Simulation summary

Q: What does r2SCAN+rVV10 give for the reaction [C4H11O2Si]* + Ru(tmm)(CO)3 → [C4H11O2Si]Ru(tmm)(CO)2* + CO (Ru(tmm)(CO)3 = tricarbonyl(trimethylenemethane)ruthenium) at a full inhibitor layer of butyltrihydroxysilane (bound by Si(nBu)(OH)3 + H* → SiC4H11O2* + H2O; 2.8 per nm²) on amorphous SiO2 with 4.1 OH per nm² (1.45 nm² cell) (remark: an unconfirmed saddle; one patch of a glass that a learned potential made; the slab has a lower form)?
A: The reacting Ru···O separation at the transition state is 2.69 Å and the reacting Ru···C separation at the transition state is 2.78 Å.